We ran LDA on Nb (space group Im-3m) and found that its compression modulus is 190 GPa. Experiment gives Nb (Im-3m) a bulk modulus of 170.2 GPa (300 K). We ran PBE on Sn3Si7 (space group R3m) (+3% uniaxial strain along [11-20]) and found that its DOS near EF (about ±0.2 eV) is 0.038 states/eV per atom.